At the DFT (r2SCAN) level, a (100) slab of Au2Cu8Ge in C2/m, no. 12 (12.6 Å film) shows a density of electronic states g(E) within roughly 0.2 eV on either side of the Fermi level of 0.332 states/eV per atom.
At the DFT (LDA) level, the (101) surface of HfTaAg in P4/nmm (12.8 Å film) shows a density of electronic states g(E) within roughly 0.2 eV on either side of the Fermi level of 0.967 states/eV per atom.
According to hybrid DFT (HSE06), a (100) slab of IrRh3 in I4/mmm, no. 139 (3.8 Å film) has a density of electronic states g(E) within roughly 0.2 eV on either side of the Fermi level of 0.927 states/eV per atom.
At the DFT (LDA) level, the (001) surface of Mn2Pt6Ni in Fmmm (17.4 Å film) (remark: not the ground state) shows a density of electronic states g(E) within roughly 0.2 eV on either side of the Fermi level of 1.058 states/eV per atom, a spin polarization near EF of 40.70 % and a largest local magnetic moment (spin contribution) of 3.631 Bohr magnetons.
At the DFT (r2SCAN) level, a (010) slab of InAlBSb3 in Imm2, no. 44 (8.3 Å film) shows a density of electronic states g(E) within roughly 0.2 eV on either side of the Fermi level of 0.110 states/eV per atom.
At the rev-vdW-DF2 level, HfTi2Se in Cmcm, no. 63 shows a density of electronic states g(E) within roughly 0.2 eV on either side of the Fermi level of 0.708 states/eV per atom.
According to r2SCAN+rVV10, the (11-20) surface of CoCuSn4 in R-3m (8.8 Å film) (remark: doubtful) has a density of electronic states g(E) within roughly 0.2 eV on either side of the Fermi level of 0.361 states/eV per atom.
At the DFT (r2SCAN) level, iridium monoboride (IrB) in P4/nmm, no. 129 shows a density of electronic states g(E) within roughly 0.2 eV on either side of the Fermi level of 0.297 states/eV per atom and an avg. Fermi velocity vF of 5.659 10⁵ m/s.
At the hybrid DFT (HSE06) level, a (110) slab of MgTi4Rh5 in P4/mmm, no. 123 (6.6 Å film) (remark: doubtful) shows a density of electronic states g(E) within roughly 0.2 eV on either side of the Fermi level of 0.390 states/eV per atom.
At the DFT (r2SCAN) level, a (110) slab of YScRhPt in P4mm, no. 99 (11.7 Å film) (remark: doubtful) shows a density of electronic states g(E) within roughly 0.2 eV on either side of the Fermi level of 0.509 states/eV per atom.
According to DFT (r2SCAN), Mn4Co3Ni in P4/mmm, no. 123 has a density of electronic states g(E) within roughly 0.2 eV on either side of the Fermi level of 0.624 states/eV per atom, a spin polarization near EF of 84.45 % and a largest local magnetic moment (spin contribution) of 3.469 Bohr magnetons.
At the hybrid DFT (HSE06) level, the (110) surface of ThSb in Pm-3m (16.2 Å film) shows a density of electronic states g(E) within roughly 0.2 eV on either side of the Fermi level of 0.788 states/eV per atom.
At the optB88-vdW level, a (111) slab of SrTl3 in Pm-3m, no. 221 (8.4 Å film) shows a density of electronic states g(E) within roughly 0.2 eV on either side of the Fermi level of 0.812 states/eV per atom.
At the DFT (LDA) level, Pt4Sn in Imma, no. 74 shows a density of electronic states g(E) within roughly 0.2 eV on either side of the Fermi level of 0.625 states/eV per atom.
At the DFT-PBEsol level, the (110) surface of SnPtGe in F-43m (8.8 Å film) shows a density of electronic states g(E) within roughly 0.2 eV on either side of the Fermi level of 0.328 states/eV per atom.
According to HISS, a (0001) slab of Fe6Ga in R-3m, no. 166 (5.7 Å film) (remark: doubtful: the cells may be in different spin or electronic states, so their differences needn't come from the stated change) has a density of electronic states g(E) within roughly 0.2 eV on either side of the Fermi level of 0.260 states/eV per atom, a spin polarization near EF of 6.96 % and a largest local magnetic moment (spin contribution) of 3.394 Bohr magnetons.
According to r2SCAN+SOC, Mg5PdAg4 in P4/mmm, no. 123 has a density of electronic states g(E) within roughly 0.2 eV on either side of the Fermi level of 0.296 states/eV per atom.
At the BEEF-vdW level, a (101) slab of Ag9Cu in P4/m, no. 83 (10.1 Å film) shows a density of electronic states g(E) within roughly 0.2 eV on either side of the Fermi level of 0.291 states/eV per atom.
At the DFT (r2SCAN) level, a (10-10) slab of BaIrRh2In4 in R-3m, no. 166 (5.2 Å film) shows a density of electronic states g(E) within roughly 0.2 eV on either side of the Fermi level of 0.445 states/eV per atom.
At the DFT-PBEsol level, a (001) slab of MgZrSb in I4/mmm, no. 139 (7.4 Å film) shows a density of electronic states g(E) within roughly 0.2 eV on either side of the Fermi level of 0.544 states/eV per atom.
At the r2SCAN+SOC level, Pt3In in I4/mmm, no. 139 shows a density of electronic states g(E) within roughly 0.2 eV on either side of the Fermi level of 0.771 states/eV per atom and an avg. Fermi velocity vF of 3.296 10⁵ m/s.
According to optB88-vdW, a (100) slab of Ti3Ga in Pmmn, no. 59 (9.2 Å film) has a density of electronic states g(E) within roughly 0.2 eV on either side of the Fermi level of 1.214 states/eV per atom.
At the HISS level, a (10-10) slab of Zr3PdAu2Zn3 in P-62m, no. 189 (12.9 Å film) shows a density of electronic states g(E) within roughly 0.2 eV on either side of the Fermi level of 0.613 states/eV per atom.
According to hybrid DFT (HSE06), a (010) slab of Ag3GeS4 in Pmn21, no. 31 (13.6 Å film) has a density of electronic states g(E) within roughly 0.2 eV on either side of the Fermi level of 0.419 states/eV per atom.
According to DFT-PBEsol, a (11-20) slab of Sc4PtAu2Zn in R-3m, no. 166 (4.7 Å film) has a density of electronic states g(E) within roughly 0.2 eV on either side of the Fermi level of 1.001 states/eV per atom.
According to DFT (LDA), a (101) slab of Ti5GeSb2 in I4/mcm, no. 140 (11.5 Å film) has a density of electronic states g(E) within roughly 0.2 eV on either side of the Fermi level of 1.156 states/eV per atom.
At the MS-PBEl level, Ti3Pd4 in I4/mmm, no. 139 shows a density of electronic states g(E) within roughly 0.2 eV on either side of the Fermi level of 0.997 states/eV per atom.
At the mBEEF level, Fe3Ni in Immm, no. 71 shows a density of electronic states g(E) within roughly 0.2 eV on either side of the Fermi level of 0.771 states/eV per atom, an avg. Fermi velocity vF of 3.358 10⁵ m/s, a spin polarization near EF of -64.65 % and a largest local magnetic moment (spin contribution) of 2.807 Bohr magnetons.
According to DFT-PBEsol, BaTiPt in P4/nmm, no. 129 has a density of electronic states g(E) within roughly 0.2 eV on either side of the Fermi level of 1.159 states/eV per atom, a GH of 20.58 GPa, an E_Hill of 54.46 GPa, an elastic stiffness constant C11 of 106.6 GPa, an elastic stiffness constant C12 of 42.39 GPa and an elastic stiffness constant C13 of 35.49 GPa.
According to hybrid DFT (HSE06), a (100) slab of TaRh2Al in I4/mmm, no. 139 (4.0 Å film) has a density of electronic states g(E) within roughly 0.2 eV on either side of the Fermi level of 0.665 states/eV per atom.
According to DFT-PBEsol, a (11-20) slab of SrCuGe in P63/mmc, no. 194 (4.1 Å film) has a density of electronic states g(E) within roughly 0.2 eV on either side of the Fermi level of 1.361 states/eV per atom.
At the DFT-PBEsol level, a (110) slab of Rb2LaOsO6 in Fm-3m, no. 225 (9.0 Å film) shows a density of electronic states g(E) within roughly 0.2 eV on either side of the Fermi level of 0.406 states/eV per atom.